DFT results

crystal  symmetry  case  method  D(E) averaged from about 0.4 eV below to about 0.4 eV above E_F [states/eV per atom]
Ti4GeB2P  P-6m2, #187  -  v2-sregTM  0.462
intermetallic Ni2Ga2Al  P-3m1, #164  -  LDA  0.276
Zr2Hf2C2SeS  P-6m2, #187  3 + 3 superlattice  N12  0.206
titanium tin antimonide (Ti4SnSb)  P-6m2, #187  1 + 1 superlattice  PBEsol  1.044